According to DFT-r2SCAN, HfGeO₄ (P2₁2₁2) has a theoretical band gap of 3.81 eV.